First-principles data

Cu2SiTe3 in Cc; DFT-r2SCAN; formation energy from the elements -0.11 eV atom⁻¹
Cd4Ta2O9 in P21/c, (001) surface; DFT-r2SCAN; surface energy γ 1.13 J/m^2
Th2Zn17-type Y$_2$Co$_{17}$; DFT-r2SCAN; net magnetic moment μ 1.52 μB/atom; vs lab value: saturation moment per atom = 1.42 μB (Th2Zn17 type)
Be$_2$Si$_2$As$_3$P in C2; DFT-HSE06; computed energy band gap 1.58 eV